{"compound": "CsKBaO2", "space_group": "P212121, no. 19", "method": "HSE06+D3", "theoretical band gap [eV]": 2.89}
{"compound": "MgBeSi2P4", "space_group": "I-4", "method": "HSE06 with spin-orbit coupling", "theoretical band gap [eV]": 1.95}
{"compound": "YCu2ScTeSe3", "space_group": "P63mc, no. 186", "method": "HSE06", "theoretical band gap [eV]": 1.33}
{"compound": "LiMg2CdAlS5", "space_group": "C2, no. 5", "method": "HSE06", "theoretical band gap [eV]": 4.17}
{"compound": "MgTiGe3O9", "space_group": "P-1, no. 2", "method": "DD-r²SCANH with spin-orbit coupling", "theoretical band gap [eV]": 5.63}
{"compound": "Bi3ThGe5BO18", "space_group": "P1, no. 1", "method": "r²SCANh", "theoretical band gap [eV]": 4.30}
{"compound": "La2InO2", "space_group": "I4/mmm, no. 139", "method": "r²SCAN", "theoretical band gap [eV]": 0.19}
{"compound": "RaSiN2", "space_group": "I-42d, no. 122", "method": "r²SCAN+D4", "theoretical band gap [eV]": 2.90}
{"compound": "InAl2SbAs2", "space_group": "Cmc21, no. 36", "method": "HSE06", "theoretical band gap [eV]": 1.58}
{"compound": "V4WMo3O22", "space_group": "Cc, no. 9", "method": "r²SCAN", "theoretical band gap [eV]": 1.50}
{"compound": "Sr2Ca3F10", "space_group": "R-3m", "method": "HSE06", "theoretical band gap [eV]": 8.67}
{"compound": "Ga2GeO5", "space_group": "Pnma, no. 62", "method": "HSE06", "theoretical band gap [eV]": 4.42}